Computed values

Ca3SSe2 (Immm, #71) by r²SCAN (remark: doubtful) => effective mass of electrons 0.41 m_0